Computed values

Crystal	Space group	Method	Remark	Result
ScBi3O4Se2	Amm2, no. 38	r²SCAN	doubtful: it includes the strain energy of another functional's geometry	enthalpy of formation -1.58 eV atom⁻¹
In2NP	P3m1, no. 156	PBEsol	-	cell length a 3.818 Å; unit-cell parameter c 6.378 Å; calculated density 5.663 g/cm^3; mean NN distance 2.266 Å; shortest interatomic distance 2.164 Å